rev-vdW-DF2 on r2SCAN+rVV10 geometries predicts that the reaction Hf-O + NH3 → Hf-NH2 + H-O of one molecule with one Hf-O bond in HfO<sub>2</sub> in the amorphous state (for a single typical 2.2 Å bond, target Hf 6-fold coordinated by O, leaving O 4-fold by Hf at 99°, 102° and 105° to the bond) (remark: barely checked against measurements; a learned potential made the glass; other bonds change too; probably about 0.2 eV too low, to judge by coupled cluster on molecules; the search is unsure in glasses with a metal; the attacked bond doesn't fully break) has a relative TS energy ΔE<sub>TS</sub> (w.r.t. the gas-phase reactant and guest-free glass) of 2.52 eV.

HSE06 on r2SCAN+rVV10 geometries predicts that orthorhombic Pca2_1 Hf<sub>0.5</sub>Zr<sub>0.5</sub>O<sub>2</sub> with Al and Y on 3.12% and 3.12% of the cation sites and compensating V_O on 1.56% of the O sites (σ = 0, Hf<sub>15</sub>Zr<sub>15</sub>AlYO<sub>63</sub> SQS (one configuration), homogeneous P reversal through Pbcm, O anions traversing the metal planes) (remark: not checked against measurements) has a polarization reversal barrier of 164.3 meV per formula unit.

scalar-relativistic CCSD(T) predicts that an isolated neutral C–Re atom pair (lowest-lying state found, measured from the free-atom dissociation limit) (remark: not checked against measurements; lacks spin-orbit coupling, which matters here) has an interaction energy ΔE<sub>int</sub> at 0.8 Å of 124.9 eV, an interaction energy ΔE<sub>int</sub> at 0.9 Å of 71.16 eV, an interaction energy ΔE<sub>int</sub> at 1 Å of 39.32 eV, an interaction energy ΔE<sub>int</sub> at 1.1 Å of 20.33 eV, an interaction energy ΔE<sub>int</sub> at 1.2 Å of 8.923 eV and an interaction energy ΔE<sub>int</sub> at 1.3 Å of 2.067 eV.

r2SCAN+rVV10 predicts that the reaction 2 N (adatoms) → N2(g) (desorption of a group V dimer) at two adatoms in neighbouring hollows (bare N and bare N) on clean InN(0001) with N adatoms (not counting the cost of moving one adatom there from the 2×2 pattern, 1.30 nm² cell) has a transition-state interatomic distance of the N–N bond made in the reaction of 2.14 Å, a length of the shortest of 6 scissile N–In bonds in the TS geometry of 2.15 Å, a length of the longest of 6 scissile N–In bonds in the TS geometry of 3.72 Å and a lower bound on the imaginary frequency of the transition state of 502 cm⁻¹.

r2SCAN predicts that an O atom (bonded to 3 In and 1 Zn; 2.71 Å from the defect) at an O vacancy holding one H (charge +1; as H on metal; the missing O was bonded to 2 In and 1 Zn; nearest metals In at 1.7 Å, In at 2.4 Å, Ga at 3.1 Å, Zn at 3.3 Å and In at 3.6 Å) in low-density amorphous structure of InGaZnO<sub>4</sub> at 4.75 grams per cubic centimetre (remark: such values missed their lab check; a learned potential made the glass) has a C_Q(¹⁷O) of -2.11 MHz and an EFG asymmetry parameter η of 0.60.

harmonic transition-state theory on RPBE//rev-vdW-DF2 gives the surface reaction TaBr<sub>2</sub>(ads) + H(ads) → TaBr(ads) + HBr(ads) on N-terminated ε-TaN(10-11) (remark: only an estimate, as no saddle converged) a lg(k<sub>f</sub>/s⁻¹) at 200 °C, site-normalised, unit coverages of -17.3, a lg(k<sub>f</sub>/s⁻¹) at 300 °C, site-normalised, unit coverages of -11.8, a lg(k<sub>f</sub>/s⁻¹) at 400 °C, site-normalised, unit coverages of -7.9 and a log10 of the site-normalized backward rate constant in s⁻¹ at unit coverages, 300 °C of 6.9.

r2SCAN gives the Mg–N complex (Mg<sub>Hf</sub>–N<sub>O</sub>) in ordered Hf<sub>0.5</sub>Zr<sub>0.5</sub>O<sub>2</sub> (space group Pc) (polar orthorhombic phase, alternating Hf/Zr (001) layers, charge state +3, O site coordinated by 2 Hf (2.04–2.13 Å) and 1 Zr (2.17 Å)) (remark: such values missed their lab check) an O 1s initial-state CLS (binding-energy scale, perfect-crystal reference) of one atom at a distance of 4.3 Å from the defect centre of 0.33 eV, an O 1s initial-state CLS (binding-energy scale, perfect-crystal reference) of one atom at a distance of 4.9 Å from the defect centre of 0.75 eV and an O 1s initial-state CLS (binding-energy scale, perfect-crystal reference) of one atom at a distance of 5.8 Å from the defect centre of 0.70 eV.

rev-vdW-DF2 gives the band of the torsion of NH2 bonded to Hf (mixed with the motion of the slab's own bonds; one mode per cell) at the reacting site after the step O-HfCl3* + NH3 → O-HfCl2(NH2)* + HCl (earlier: HfCl4 binds at O-H and loses Cl as HCl) on Q³ α-cristobalite SiO<sub>2</sub>(101) surface (4.9 SiOH nm⁻²) (1.6 nm² surface cell) (remark: such values missed their lab check in r2SCAN+rVV10; the product may have lower forms; less sure, as it couples to atoms that were held) a harmonic normal-mode frequency of 416 cm⁻¹.

transition-state theory on RPBE//r2SCAN+rVV10 predicts that the etch step (*Si)SiH(OH)2 + HF(g) + H2O(g) → *SiH + H2O(g) + SiHF(OH)2(g) (HF breaking the last Si-Si back bond, with H2O as the proton's relay) on Si(111) covered by 1 ML H (one per top Si atom) (1.15 nm² supercell) (remark: r2SCAN+rVV10 missed its lab check on barriers; a lower path may exist) has a log10 of the kinetic constant in s⁻¹ for the adsorbed molecule passing over the barrier at 25 °C of -22.2, a log10 of the kinetic constant in s⁻¹ for the adsorbed molecule passing over the barrier at 250 °C of -7.7 and a log10 of the kinetic constant in s⁻¹ for the adsorbed molecule passing over the barrier at 600 °C of 0.0.

optB88-vdW//rev-vdW-DF2 gives SiCl<sub>3</sub>OC(CH<sub>3</sub>)(CHC(CH<sub>3</sub>)(O)) adsorption on Si-terminated CoSi<sub>2</sub>(111) (remark: the same calculation in rev-vdW-DF2 missed its lab check on binding energies; a lower, chelated state may have been missed) a harmonic free energy of adsorption at 10 Pa and 200 °C of 0.23 eV, a harmonic free energy of adsorption at 10 Pa and 300 °C of 0.55 eV and a harmonic free energy of adsorption at 10 Pa and 400 °C of 0.86 eV.

rev-vdW-DF2//r2SCAN+rVV10 predicts that the ligand transfer F* + Sn(acac)2 → acac* + SnF(acac), which hands acac to a top In atom (originally bonded to 3 O and 3 F) on fluorinated bixbyite In<sub>2</sub>O<sub>3</sub>(111), F areal density 3.4 × 10¹⁴ cm⁻² (1.78 nm² supercell) (remark: not checked against measurements; the product has a lower form) has an energy of the separated products relative to the separated reactants of 0.02 eV and a desorption energy of the gaseous reaction product of 1.41 eV.

r2SCAN-D4//ωB97X-D3(BJ) predicts that the gas-phase dissociative electron attachment e⁻ + GeH3Cl → GeH3⁻ + Cl (remark: not checked against measurements) has a 0 K thermochemical threshold energy of 2.47 eV.